Compound  Space group  System  Functional  Remark  Result
monoclinic Ba4 Cu1 Fe1 O6  C2/m, No. 12  -  DFT (PBEsol)  -  frequency of the lowest Γ-point optical mode (negative values denote imaginary frequencies) 68.67 cm⁻¹
hexagonal Te1 Ti1  P-6m2, No. 187  -  DFT (LDA)  -  frequency of the lowest Γ-point optical mode (negative values denote imaginary frequencies) 257.2 cm⁻¹
rhombohedral F6 Pd1 Ru1  R-3, No. 148  -  DFT (r2SCAN)  -  frequency of the lowest Γ-point optical mode (negative values denote imaginary frequencies) -857.2 cm⁻¹
orthorhombic Al2 Te5  Cmc2_1, No. 36  (001) biaxial strain, ε_∥ = +2%, ε_⊥ = 0  HSE06+D3  -  frequency of the lowest Γ-point optical mode (negative values denote imaginary frequencies) -29.02 cm⁻¹
monoclinic Cs1 F4 O2 Os1 Rb1  Cm, No. 8  (001) biaxial strain, ε_∥ = +3%, ε_⊥ = 0  DFT (r2SCAN)  -  frequency of the lowest Γ-point optical mode (negative values denote imaginary frequencies) 43.20 cm⁻¹; direction-averaged optical dielectric constant 2.469; direction-averaged n(0) 1.571
orthorhombic Ag2 Ge1 S1 Te2  Cmc2_1, No. 36  -  rev-vdW-DF2  -  frequency of the lowest Γ-point optical mode (negative values denote imaginary frequencies) 18.40 cm⁻¹
tetragonal Fe2 Mn1 Ni1  I4/mmm, No. 139  (001) in-plane biaxial strain of -1%  DFT (r2SCAN)  doubtful: it relaxed to a cell whose proportions differ from the given one's by over 8%  frequency of the lowest Γ-point optical mode (negative values denote imaginary frequencies) 173.5 cm⁻¹
cubic Nb1 O1  Pm-3m, No. 221  under uniaxial strain of +1% in the [111] direction, other dimensions fixed  hybrid DFT (HSE06)  -  frequency of the lowest Γ-point optical mode (negative values denote imaginary frequencies) 133.9 cm⁻¹
monoclinic Pb1 Si5 Sn2  Cm, No. 8  -  PET-MAD-S 1.6 (machine-learned potential)  -  frequency of the lowest Γ-point optical mode (negative values denote imaginary frequencies) 52.58 cm⁻¹
MgTlBi  F-43m  -  DFT (LDA)  -  frequency of the lowest Γ-point optical mode (negative values denote imaginary frequencies) 57.13 cm⁻¹
tetragonal In2 Pb1 Sn1  I-4m2, No. 119  under uniaxial strain of +2% in the [010] direction  DFT (r2SCAN)  -  frequency of the lowest Γ-point optical mode (negative values denote imaginary frequencies) 44.77 cm⁻¹
cubic TaC  -  (110) biaxial strain, ε_∥ = -1.5%, ε_⊥ = 0  PET-OMat-S (machine-learned potential)  -  frequency of the lowest Γ-point optical mode (negative values denote imaginary frequencies) 539.0 cm⁻¹